Computed values

- monoclinic CoCu₂SiO₅ (C2/m): r2SCAN+U and HSE06 ε(0) 8.3
- LiY(BH4)4 (P-42m): r2SCAN+rVV10 and r2SCAN wavenumber of the most intense infrared band 2355 1/cm, IR intensity of the most intense mode 682 km/mol, total infrared intensity 5349 km/mol, largest ωLO among the polar modes 2579 1/cm
- monoclinic HfBaGe₂O₇ (C2): r2SCAN mean vibrational wavenumber of the Ba sublattice 116 1/cm, mean vibrational wavenumber of the Hf sublattice 158 1/cm, mean vibrational wavenumber of the Ge sublattice 303 1/cm, mean vibrational wavenumber of the O sublattice 450 1/cm
- tetragonal Pt₂BaS₃ (P4₁2₁2), for T = 300 K: r2SCAN median mean free path Λ of thermal energy carriers 7.8 nm, median group velocity vg of the heat carriers 1.4 km/s, median τph (heat carriers) 4.9 ps
- Hf4AlC2S (P-6m2): PBEsol with spin–orbit coupling unscreened plasma energy ħω_pl 3.2 eV, r.m.s. band velocity at the Fermi level 0.50 ×10⁶ m/s, logarithmic average phonon frequency ω_log 23 meV, coupling-weighted RMS phonon energy 32 meV, Eliashberg function moment 2∫ω α²F(ω) dω 220 meV², phonon energy ħω where cumulative λ(ω) reaches λ/2 21 meV
- AsP2O7 (P1): r2SCAN ε(0) 9.0
- cubic SnMnCo₂ (Fm3̄m): PBEsol spin-resolved plasma frequency (majority channel) 4.6 eV, majority-spin density of states at the Fermi level 0.29 per eV per atom, λep for majority-spin carriers 0.17, electron–phonon transport coupling constant λtr for majority-spin carriers 0.18, ħω_p (minority spin) 0.50 eV, density of states at the Fermi energy in the minority spin channel 0.025 per eV per atom
- orthorhombic ordered Cd₀.₂Zn₀.₈Te₀.₈Se₀.₂ (Imm2): r2SCAN+rVV10 mass-specific isochoric heat capacity at 298 K 0.249 J/g·K
- β-B2O3 (Cmc21): r2SCAN largest component of the Pockels tensor 0.42 pm/V, maximum n³r 2.13 pm/V, maximum electro-optic figure of merit n³r/ε (ε along the field) 0.34 pm/V
- monoclinic Be₂MgTe₃ (Cc), electrons as charge carriers: r2SCAN with spin–orbit coupling S at carrier concentration 1e+18 cm⁻³ and T = 600 K -492 μV K⁻¹, S at carrier concentration 1e+19 cm⁻³ and T = 600 K -300 μV K⁻¹, S at carrier concentration 1e+20 cm⁻³ and T = 600 K -155 μV K⁻¹, S at carrier concentration 1e+21 cm⁻³ and T = 600 K -56 μV K⁻¹
- orthorhombic InBiO₃ (Pnma), mobile holes (h⁺): HSE06 with spin–orbit coupling S at carrier concentration 1e+18 cm⁻³ and T = 900 K 811 μV K⁻¹, S at carrier concentration 1e+19 cm⁻³ and T = 900 K 613 μV K⁻¹, S at carrier concentration 1e+20 cm⁻³ and T = 900 K 415 μV K⁻¹, S at carrier concentration 1e+21 cm⁻³ and T = 900 K 219 μV K⁻¹
- MnTaNbO6 (P42nm): r2SCAN+U magnitude of ms(Mn) with SOC 4.18 Bohr magnetons